monoclinic HfO$_{2}$ ($\bar{1}$11) surface after fluorination (18.3 × 10¹⁴ F atoms/cm²), surface Hf atom (bonded to 7 O and F; 5.5 Å below the adsorbate-free surface's top heavy atom) beside intact adsorbed HfI4, coverage 0.76 × 10¹⁴ cm⁻² by r²SCAN ΔSCF on r²SCAN+rVV10 geometries (remark: its lab check passed, but had no case like this; the surface is metastable, as it has a lower form; its calibration, in a metal, may not carry over; at best metastable, as a reacted form is lower; a bond of the surface opens; less sure for a transition metal in a compound) => core-level Hf 4f7/2 binding energy (from the vacuum level of the adsorbate-free surface, calibrated to one measured line) 23.74 eV